First-principles data

Formula & Space group & Case & Functional & Remark & Result \\
\hline
interstitial H in amorphous In-Ga-Zn-O with an In:Ga:Zn atomic ratio of 3:1:2 & - & 168-atom sample no. 6 & DD-PBE0 & a learned potential made the glass; the activation energy is too high, to judge by measurements; the highest saddle's energy is only estimated; corrected for the glass's own relaxation & long-range migration enthalpy E$_m$ from the ground-state site, q = +1 1.12 eV \\
amorphous Si$_3$N$_4$ with surface densities of 4.3 NH$_2$ and 4.3 NH per nm² & - & reaction N-H* + Hf(NMe2)4 → N-Hf(NMe2)3* + HNMe2 (Hf(NMe2)4 = tetrakis(dimethylamido)hafnium) at a full inhibitor layer of butylamine (bound by BuNH2 → C4H11N*; 1.7 per nm²), less one molecule per cell,, 1.16 nm² cell & optB88-vdW//r2SCAN+rVV10 & not checked against measurements; its edge-sharing tetrahedra may be unusually reactive; one patch of a glass that a learned potential made; the slab has a lower form & apparent barrier (transition state vs. separated reactants) -1.25 eV; energy barrier with respect to the adsorbed state 0.39 eV; change in transition-state energy due to the inhibitor (inhibited − uninhibited, most favorable site on each) -0.31 eV; energy change of reaction from isolated reactants to adsorbed products -1.31 eV; ΔE$_{rxn}$ (separated reactants → separated products) -1.44 eV \\
CsCl-type NiAl Σ5(310)[001] STGB decorated with O interstitials & - & 3.86 solute atoms per nm² & PBEsol + Landauer transport & the same calculation in r2SCAN missed its lab check on pure metals' clean boundaries; the solute changed the boundary's structure & impurity-induced excess boundary resistance (resistance × area) 0.406 fΩ m²; specific resistance 0.962 fΩ m²; average electron reflection coefficient 49.2 %; Landauer conductance per unit cross-sectional area 0.5111 ×10¹⁵ S/m² \\
elementary step cyclo[C(CH$_2$CH$_3$)(SiCl$_3$)CHCHCHCH]* → cyclo[C(CH$_2$CH$_3$)(SiCl$_2$)CHCHCHCH]* + Cl* on the Ni/Si-terminated NiSi(111) surface & - & - & r2SCAN+rVV10//rev-vdW-DF2 & the same calculation in rev-vdW-DF2 missed its lab check & reaction barrier measured from the adsorbed reactant 1.43 eV; saddle-point energy with respect to the gaseous reactant -0.65 eV \\
hexagonal tantalum disilicide & P6$_2$22 & Pt diffusion via vacancies, on Si's site, paired with a vacancy of Si, rich limits set by the pure elements or spontaneous vacancies, ignoring other compounds & optB86b-vdW on r2SCAN geometries & the same calculation in r2SCAN missed its lab check; diffusion in real samples may be far faster & E$_a$ for diffusion, equilibrium c$_v$, Ta-rich 2.15 eV; E$_a$ for diffusion, equilibrium c$_v$, Si-rich 2.83 eV \\
amorphous SiO$_2$ slab bearing 4.1 OH per square nanometer of surface & - & band of the bend of OH bonded to Si (mixed with the Si-O stretch of OH bonded to Si; motion of the slab's own bonds; the 3rd highest in wavenumber of 3 such; one mode per cell) at the reacting site before the step O-H* + Si(nPr)(OMe)3 → O-Si(nPr)(OMe)2* + MeOH, 1.5 nm² cell & r2SCAN+rVV10 & not checked against measurements; one small patch, and a learned potential made the glass; less sure, as it couples to atoms that were held & absolute IR intensity A per cell (E-field perpendicular to the surface) 21 km/mol \\
amorphous In-Ga-O with In:Ga = 3:1 & - & O atom (bonded to 3 In at 2.07 to 2.13 Å), defect-free, quenched sample 4 & r²SCAN & such values missed their lab check; a learned potential made the glass & ¹⁷O QCC (C_Q) 5.91 MHz; quadrupole asymmetry parameter η 0.17 \\
breaking of the Si-N bond by F⁻(aq) in silicon nitride modeled as the cluster SiF$_3$-N(SiH$_3$)$_2$ & - & 3 further explicit waters, etchant at 1 mol/L, associative path & ωB97M-V/SMD//B3LYP-D4 & this method missed its lab check & free energy of the pre-reaction complex with respect to the isolated reactants at 25 °C 37.7 kJ/mol; ΔG(INT1, adduct) at 25 °C relative to separated reactants -31.2 kJ/mol; Gibbs free energy of TS2 (Si–O bond formation) relative to the separated reactants at 25 °C -11.2 kJ/mol; free energy of intermediate 2 (an adduct) with respect to the isolated reactants at 25 °C -18.5 kJ/mol; G(TS3, 3 H transfers) − ΣG(isolated reactants) at 25 °C 29.7 kJ/mol; Int3 adduct free energy vs. free reactants (25 °C) -34.2 kJ/mol \\
C5H5* → cyclo[CCHCHCHCH]* + H* on Al/Ir-terminated IrAl(110) & - & - & optB88-vdW//rev-vdW-DF2 & the same calculation in rev-vdW-DF2 missed its lab check & reaction barrier measured from the adsorbed reactant 0.92 eV \\
atomic K incorporated interstitially in silicon-rich a-SiN:H ([H] = 13 at.%) & - & charge +1, Fermi level at mid-gap, mean over cells' lowest sites & PBEsol on r2SCAN geometries & not checked against measurements; the glass is a bond-switching model & E$_{sol}$ (ref. bulk K) -1.28 eV; solution energy relative to a free potassium atom -2.21 eV \\
Sc-doped rocksalt GaN with 45.8% of the cation sites substituted & - & stress-free, one quasi-random Ga26Sc22N48 cell & HSE06 on r2SCAN+rVV10 geometries & this method missed its lab check & calculated electronic band gap (counting any defect levels) 2.63 eV \\
free-standing (110) slab of polar orthorhombic (Pca21) HfO$_2$ with 7 cation layers & - & polar axis c, bare & r2SCAN+rVV10 & not checked against measurements & longitudinal surface stress along the 5.04 Å edge of the surface cell (negative if compressive) -1.89 N/m; surface stress component perpendicular to the 5.04 Å axis (positive in tension) 3.76 N/m; absolute shear surface stress along the 5.04 Å lattice vector 0.82 N/m \\